Simulation summary

Calculations on the bound vacancy–phosphorus pair in iridium in #225 (P next to 12 Ir) with RPBE on rescaled r²SCAN geometries (remark: not checked against measurements; the small cell strains the interstitial, raising its energy) yield a vacancy trapping energy of interstitial phosphorus neglecting zero-point energy (positive when trapping is favorable) of 3.34 eV and a vacancy trap binding energy for the phosphorus interstitial (attraction positive, r2SCAN ZPVE included) of 3.41 eV.